Calculated properties

- tetragonal AgCuHgSiS4 (space group I-4, tetragonal), N substituting for S: HSE (remark: further charges may be stable) transition level ε(0/-) measured from the VBM 0.61 eV, transition level ε(0/-) measured down from the CBM 0.85 eV